{"formula": "Cs2FBr", "sg": "#225", "xc": "SevenNet-l3i5 (machine-learned potential)", "remark": "doubtful: the cell is unstable against strain in DFT", "elastic tensor component C11 [GPa]": 35.31, "elastic tensor component C12 [GPa]": 6.37, "elastic tensor component C44 [GPa]": -5.95}
{"formula": "Pt2Ag2AlAs", "sg": "P4mm", "xc": "PET-OMAD-S (machine-learned potential)", "elastic tensor component C11 [GPa]": 143.9, "elastic tensor component C12 [GPa]": 108.9, "elastic tensor component C13 [GPa]": 95.55, "elastic tensor component C33 [GPa]": 196.4, "elastic tensor component C44 [GPa]": -53.69}
{"formula": "GaSn2", "sg": "Fm-3m", "xc": "GGA-PBE", "elastic tensor component C11 [GPa]": 48.61, "elastic tensor component C12 [GPa]": 37.49, "elastic tensor component C44 [GPa]": -4.00}
{"formula": "BiAlO2Te", "sg": "#107", "xc": "MACE-MPA-0 (machine-learned potential)", "elastic tensor component C11 [GPa]": 108.2, "elastic tensor component C12 [GPa]": 75.17, "elastic tensor component C13 [GPa]": 23.94, "elastic tensor component C33 [GPa]": 40.72, "elastic tensor component C44 [GPa]": -12.51}
{"formula": "MgPb2Br6", "sg": "#164", "xc": "PET-OMAD-S (machine-learned potential)", "elastic tensor component C11 [GPa]": 38.52, "elastic tensor component C12 [GPa]": 31.96, "elastic tensor component C13 [GPa]": 30.17, "elastic tensor component C33 [GPa]": 44.22, "elastic tensor component C44 [GPa]": 16.55}
{"formula": "NbCdSb2", "sg": "#156", "xc": "MACE-MPA-0 (machine-learned potential)", "elastic tensor component C11 [GPa]": 35.84, "elastic tensor component C12 [GPa]": 46.95, "elastic tensor component C13 [GPa]": 30.62, "elastic tensor component C33 [GPa]": 85.59, "elastic tensor component C44 [GPa]": -31.01}
{"formula": "In2Au3Pd3", "sg": "#166", "xc": "MACE-MPA-0 (machine-learned potential)", "elastic tensor component C11 [GPa]": 172.3, "elastic tensor component C12 [GPa]": 109.6, "elastic tensor component C13 [GPa]": 72.59, "elastic tensor component C33 [GPa]": 123.5, "elastic tensor component C44 [GPa]": 11.21}
{"formula": "SnO2", "sg": "#137", "xc": "GGA-PBEsol", "remark": "doubtful: the cell is unstable against strain in DFT", "elastic tensor component C11 [GPa]": 271.6, "elastic tensor component C12 [GPa]": 251.4, "elastic tensor component C13 [GPa]": 75.57, "elastic tensor component C33 [GPa]": 206.7, "elastic tensor component C44 [GPa]": -19.11}
{"formula": "SnPtCuAg", "sg": "#216", "xc": "MACE-MPA-0 (machine-learned potential)", "elastic tensor component C11 [GPa]": 102.7, "elastic tensor component C12 [GPa]": 119.9, "elastic tensor component C44 [GPa]": 32.27}
{"formula": "LaAlSe3", "sg": "I-4m2", "xc": "PBE+D3(BJ)", "remark": "doubtful: the cell is unstable against strain in DFT", "elastic tensor component C11 [GPa]": 102.8, "elastic tensor component C12 [GPa]": 44.99, "elastic tensor component C13 [GPa]": 35.78, "elastic tensor component C33 [GPa]": 101.7, "elastic tensor component C44 [GPa]": -33.46}
{"formula": "SnZn4MgO6", "sg": "#156", "xc": "MACE-MPA-0 (machine-learned potential)", "elastic tensor component C11 [GPa]": 151.9, "elastic tensor component C12 [GPa]": 83.48, "elastic tensor component C13 [GPa]": 62.48, "elastic tensor component C33 [GPa]": 157.0, "elastic tensor component C44 [GPa]": -152.9}
{"formula": "Al5CoW2", "sg": "#123", "xc": "MACE-MPA-0 (machine-learned potential)", "elastic tensor component C11 [GPa]": 183.4, "elastic tensor component C12 [GPa]": 187.9, "elastic tensor component C13 [GPa]": 108.2, "elastic tensor component C33 [GPa]": 320.7, "elastic tensor component C44 [GPa]": 89.56}
{"formula": "GeZn2O3", "sg": "P3m1", "xc": "MACE-MPA-0 (machine-learned potential)", "elastic tensor component C11 [GPa]": 109.2, "elastic tensor component C12 [GPa]": 114.8, "elastic tensor component C13 [GPa]": 45.24, "elastic tensor component C33 [GPa]": 117.6, "elastic tensor component C44 [GPa]": -31.94}
{"formula": "HgCdSTe", "sg": "#156", "xc": "PET-OMat-S+D3(BJ) (machine-learned potential)", "elastic tensor component C11 [GPa]": 59.33, "elastic tensor component C12 [GPa]": 43.02, "elastic tensor component C13 [GPa]": 33.65, "elastic tensor component C33 [GPa]": 81.98, "elastic tensor component C44 [GPa]": 0.42}
{"formula": "ScGdO3", "sg": "#156", "xc": "MACE-MPA-0 (machine-learned potential)", "elastic tensor component C11 [GPa]": 222.0, "elastic tensor component C12 [GPa]": 142.7, "elastic tensor component C13 [GPa]": 92.63, "elastic tensor component C33 [GPa]": 161.9, "elastic tensor component C44 [GPa]": 70.06}
{"formula": "TaWCN", "sg": "R3m", "xc": "MACE-MPA-0 (machine-learned potential)", "elastic tensor component C11 [GPa]": 300.9, "elastic tensor component C12 [GPa]": 326.8, "elastic tensor component C13 [GPa]": 242.8, "elastic tensor component C33 [GPa]": 439.8, "elastic tensor component C44 [GPa]": -294.5}